Simulation summary

CaSbO2I (space group I4mm) by PET-MAD, harmonic (on a structure that the potential relaxed and DFT didn't) -> frequency of the softest zone-centre optic mode with a machine-learning interatomic potential (negative when imaginary) 69 cm^-1, ω_max(Γ) (MLIP, no LO-TO splitting) 444 cm^-1, lowest cell-doubling zone-boundary phonon frequency (MLIP, imaginary modes shown as negative) 40 cm^-1, MLIP minimum phonon frequency ω_min (negative if imaginary, otherwise 0) 0 cm^-1, highest phonon wavenumber calculated with a machine-learning force field 569 cm^-1, mean phonon frequency ⟨ω⟩ (MLIP) 235 cm^-1
LiCaLaN2 (space group P3m1) by a learned potential, harmonic, on a structure that the potential relaxed and DFT didn't -> frequency of the softest zone-centre optic mode with a machine-learning interatomic potential (negative when imaginary) 108 cm^-1, ω_max(Γ) (MLIP, no LO-TO splitting) 521 cm^-1, lowest cell-doubling zone-boundary phonon frequency (MLIP, imaginary modes shown as negative) 58 cm^-1, MLIP minimum phonon frequency ω_min (negative if imaginary, otherwise 0) 0 cm^-1, highest phonon wavenumber calculated with a machine-learning force field 562 cm^-1, mean phonon frequency ⟨ω⟩ (MLIP) 281 cm^-1
Al₂NaKB₂O₇ (space group P312, trigonal), element: Na by a learned potential, harmonic, on a structure that the potential relaxed and DFT didn't -> frequency of the softest zone-centre optic mode with a machine-learning interatomic potential (negative when imaginary) -82 cm^-1, ω_max(Γ) (MLIP, no LO-TO splitting) 1298 cm^-1, lowest cell-doubling zone-boundary phonon frequency (MLIP, imaginary modes shown as negative) -96 cm^-1, MLIP minimum phonon frequency ω_min (negative if imaginary, otherwise 0) -96 cm^-1, highest phonon wavenumber calculated with a machine-learning force field 1433 cm^-1
Ir₂KTe₂ (space group I4/mmm, tetragonal), element: Te by a learned potential, harmonic, on a structure that the potential relaxed and DFT didn't -> frequency of the softest zone-centre optic mode with a machine-learning interatomic potential (negative when imaginary) 103 cm^-1, ω_max(Γ) (MLIP, no LO-TO splitting) 205 cm^-1, lowest cell-doubling zone-boundary phonon frequency (MLIP, imaginary modes shown as negative) 40 cm^-1, MLIP minimum phonon frequency ω_min (negative if imaginary, otherwise 0) 0 cm^-1, highest phonon wavenumber calculated with a machine-learning force field 217 cm^-1, mean phonon frequency ⟨ω⟩ (MLIP) 124 cm^-1
Na2AgVSe4 (space group I-42m), element: Na by a learned potential, harmonic, on a structure that the potential relaxed and DFT didn't -> frequency of the softest zone-centre optic mode with a machine-learning interatomic potential (negative when imaginary) 51 cm^-1, ω_max(Γ) (MLIP, no LO-TO splitting) 328 cm^-1, lowest cell-doubling zone-boundary phonon frequency (MLIP, imaginary modes shown as negative) 19 cm^-1, MLIP minimum phonon frequency ω_min (negative if imaginary, otherwise 0) 0 cm^-1, highest phonon wavenumber calculated with a machine-learning force field 361 cm^-1, mean phonon frequency ⟨ω⟩ (MLIP) 136 cm^-1
Pb2SnF6 (space group P2/c) by a learned potential, harmonic, on a structure that the potential relaxed and DFT didn't -> frequency of the softest zone-centre optic mode with a machine-learning interatomic potential (negative when imaginary) 25 cm^-1, ω_max(Γ) (MLIP, no LO-TO splitting) 456 cm^-1, lowest cell-doubling zone-boundary phonon frequency (MLIP, imaginary modes shown as negative) 11 cm^-1, MLIP minimum phonon frequency ω_min (negative if imaginary, otherwise 0) 0 cm^-1, highest phonon wavenumber calculated with a machine-learning force field 463 cm^-1, mean phonon frequency ⟨ω⟩ (MLIP) 172 cm^-1
V₂MgSO₉ (space group P4/nmm, tetragonal) by a learned potential, harmonic, on a structure that the potential relaxed and DFT didn't -> frequency of the softest zone-centre optic mode with a machine-learning interatomic potential (negative when imaginary) -95 cm^-1, ω_max(Γ) (MLIP, no LO-TO splitting) 1237 cm^-1, lowest cell-doubling zone-boundary phonon frequency (MLIP, imaginary modes shown as negative) -175 cm^-1, MLIP minimum phonon frequency ω_min (negative if imaginary, otherwise 0) -175 cm^-1, highest phonon wavenumber calculated with a machine-learning force field 1260 cm^-1
In₂PdLa (space group Cmcm, orthorhombic), element: La by PET-MAD, harmonic (on a structure that the potential relaxed and DFT didn't) -> frequency of the softest zone-centre optic mode with a machine-learning interatomic potential (negative when imaginary) 62 cm^-1, ω_max(Γ) (MLIP, no LO-TO splitting) 147 cm^-1, lowest cell-doubling zone-boundary phonon frequency (MLIP, imaginary modes shown as negative) 38 cm^-1, MLIP minimum phonon frequency ω_min (negative if imaginary, otherwise 0) 0 cm^-1, highest phonon wavenumber calculated with a machine-learning force field 161 cm^-1, mean phonon frequency ⟨ω⟩ (MLIP) 97 cm^-1
ordered Ta₀.₅Nb₀.₅SeS₂ (space group P2₁/m, monoclinic) by PET-MAD, harmonic (on a structure that the potential relaxed and DFT didn't) -> frequency of the softest zone-centre optic mode with a machine-learning interatomic potential (negative when imaginary) 46 cm^-1, ω_max(Γ) (MLIP, no LO-TO splitting) 489 cm^-1, lowest cell-doubling zone-boundary phonon frequency (MLIP, imaginary modes shown as negative) 15 cm^-1, MLIP minimum phonon frequency ω_min (negative if imaginary, otherwise 0) 0 cm^-1, highest phonon wavenumber calculated with a machine-learning force field 491 cm^-1, mean phonon frequency ⟨ω⟩ (MLIP) 209 cm^-1
OsHfAs (space group P6̄2m, hexagonal) by a learned potential, harmonic, on a structure that the potential relaxed and DFT didn't -> frequency of the softest zone-centre optic mode with a machine-learning interatomic potential (negative when imaginary) 16 cm^-1, ω_max(Γ) (MLIP, no LO-TO splitting) 264 cm^-1, lowest cell-doubling zone-boundary phonon frequency (MLIP, imaginary modes shown as negative) -28 cm^-1, MLIP minimum phonon frequency ω_min (negative if imaginary, otherwise 0) -28 cm^-1, highest phonon wavenumber calculated with a machine-learning force field 278 cm^-1
CuZr₂ (space group I4/mcm, tetragonal) by PET-MAD, harmonic (on a structure that the potential relaxed and DFT didn't) -> frequency of the softest zone-centre optic mode with a machine-learning interatomic potential (negative when imaginary) 107 cm^-1, ω_max(Γ) (MLIP, no LO-TO splitting) 206 cm^-1, lowest cell-doubling zone-boundary phonon frequency (MLIP, imaginary modes shown as negative) 62 cm^-1, MLIP minimum phonon frequency ω_min (negative if imaginary, otherwise 0) 0 cm^-1, highest phonon wavenumber calculated with a machine-learning force field 206 cm^-1, mean phonon frequency ⟨ω⟩ (MLIP) 132 cm^-1
OsZrH₆ (space group Fm3̄m, cubic), element: H by a learned potential, harmonic, on a structure that the potential relaxed and DFT didn't -> frequency of the softest zone-centre optic mode with a machine-learning interatomic potential (negative when imaginary) -568 cm^-1, ω_max(Γ) (MLIP, no LO-TO splitting) 2713 cm^-1, lowest cell-doubling zone-boundary phonon frequency (MLIP, imaginary modes shown as negative) -625 cm^-1, MLIP minimum phonon frequency ω_min (negative if imaginary, otherwise 0) -625 cm^-1, highest phonon wavenumber calculated with a machine-learning force field 2713 cm^-1
PdIrLi₂ (space group R3̄m, rhombohedral) by a learned potential, harmonic, on a structure that the potential relaxed and DFT didn't -> frequency of the softest zone-centre optic mode with a machine-learning interatomic potential (negative when imaginary) 41 cm^-1, ω_max(Γ) (MLIP, no LO-TO splitting) 466 cm^-1, lowest cell-doubling zone-boundary phonon frequency (MLIP, imaginary modes shown as negative) 24 cm^-1, MLIP minimum phonon frequency ω_min (negative if imaginary, otherwise 0) 0 cm^-1, highest phonon wavenumber calculated with a machine-learning force field 493 cm^-1, mean phonon frequency ⟨ω⟩ (MLIP) 250 cm^-1
BiSrLi (space group F4̄3m, cubic), element: Sr by PET-MAD, harmonic (on a structure that the potential relaxed and DFT didn't) -> frequency of the softest zone-centre optic mode with a machine-learning interatomic potential (negative when imaginary) 122 cm^-1, ω_max(Γ) (MLIP, no LO-TO splitting) 201 cm^-1, lowest cell-doubling zone-boundary phonon frequency (MLIP, imaginary modes shown as negative) 29 cm^-1, MLIP minimum phonon frequency ω_min (negative if imaginary, otherwise 0) 0 cm^-1, highest phonon wavenumber calculated with a machine-learning force field 245 cm^-1, mean phonon frequency ⟨ω⟩ (MLIP) 124 cm^-1
VSr₂SbO₆ (space group Cmc2₁, orthorhombic) by a learned potential, harmonic, on a structure that the potential relaxed and DFT didn't -> frequency of the softest zone-centre optic mode with a machine-learning interatomic potential (negative when imaginary) 78 cm^-1, ω_max(Γ) (MLIP, no LO-TO splitting) 859 cm^-1, lowest cell-doubling zone-boundary phonon frequency (MLIP, imaginary modes shown as negative) -40 cm^-1, MLIP minimum phonon frequency ω_min (negative if imaginary, otherwise 0) -40 cm^-1, highest phonon wavenumber calculated with a machine-learning force field 913 cm^-1
ordered Ba₀.₅Sr₀.₅AuSb (space group P6̄m2, hexagonal) by PET-MAD, harmonic, on a structure that the potential relaxed and DFT didn't -> frequency of the softest zone-centre optic mode with a machine-learning interatomic potential (negative when imaginary) 43 cm^-1, ω_max(Γ) (MLIP, no LO-TO splitting) 144 cm^-1, lowest cell-doubling zone-boundary phonon frequency (MLIP, imaginary modes shown as negative) 28 cm^-1, MLIP minimum phonon frequency ω_min (negative if imaginary, otherwise 0) 0 cm^-1, highest phonon wavenumber calculated with a machine-learning force field 168 cm^-1, mean phonon frequency ⟨ω⟩ (MLIP) 90 cm^-1